Simulation summary

At the r2SCAN meta-GGA level, triclinic Cu3Nb2O8 (space group P-1, no. 2) (remark: the magnetic order is undecided) shows a net magnetic moment of 0.08 μB/atom.